First-principles data

compound  symmetry  case  theory  remark  result
NiSi  Pnma  H trapped at a vacancy of Ni, H next to 1 Ni and 1 Si, including the vacancy's formation, H taken from H2 gas, removed Ni referred to the pure element  r2SCAN meta-GGA  not checked against measurements  solution energy E_sol excluding zero-point energy 2.76 eV; dissolution energy including zero-point vibrational energy 2.81 eV
an extra Ru atom in amorphous Cu50Ta50  -  relaxed from the largest voids, mean over sites  RPBE on r2SCAN geometries  not checked against measurements; a learned potential made the glass  incorporation energy with respect to bulk Ru 0.17 eV